Calculations on a Mg-for-Hf substitution next to a S-for-O substitution in baddeleyite-type hafnium oxide (charge +1, spin 1/2, on the O site with 3 Hf at a mean 2.08 Å, about C1 symmetry, nucleus: O with 3 Hf at 2.10 to 2.18 Å and 1 Mg at 2.13 Å, 2.92 Å from the atom with the most spin) with r²SCAN on HSE06 geometries (remark: this charge is never the stable one; the sign means little, as η is near 1) yield a ¹⁷O NQCC of 1.14 MHz.
Calculations on a Mn-for-Zr substitution in m-zirconia (charge 0, spin 3/2, about C1 symmetry, nucleus: O with 1 Mn at 2.03 Å and 3 Zr at 2.17 to 2.31 Å, 2.03 Å from the atom with the most spin) with r²SCAN on HSE06 geometries yield a ¹⁷O NQCC of -2.80 MHz and a Voronoi spin population of the atom of -0.003 electrons.